Computed values

- monoclinic CaGe$_2$Zn$_2$ (C2/m, monoclinic), on the lattice of SrZn2Ge2: SCAN theoretical band gap 0.00 eV
- orthorhombic ISbZn (Cmcm, orthorhombic): revM11 theoretical band gap 6.06 eV